{"formula": "surface reaction Al(N(CH3)2)2(acac)(ads) → Al(N(CH3)2)(acac)(ads) + N(CH3)2(ads) on Al/Ni-terminated NiAl(110)", "case": "acac: acetylacetonate", "xc": "RPBE//rev-vdW-DF2", "E_a from the adsorbed reactant [eV]": 0.23, "E_TS − E(gas-phase reactant) [eV]": 0.15}
{"formula": "α-alumina", "sg": "R-3c, No. 167", "case": "Mn dopant on an Al site (Mn(Al))", "xc": "DD-RSH-CAM", "remark": "this charge state isn't settled", "minimum Mn–O interatomic distance in charge state +4 [angstrom]": 1.83, "Mn off-site displacement, q = +4 [angstrom]": 0.14, "minimum Mn–O interatomic distance in charge state +1 [angstrom]": 1.86, "Mn off-site displacement, q = +1 [angstrom]": 0.08, "minimum Mn–O interatomic distance in charge state 0 [angstrom]": 1.89, "Mn off-site displacement, q = 0 [angstrom]": 0.01}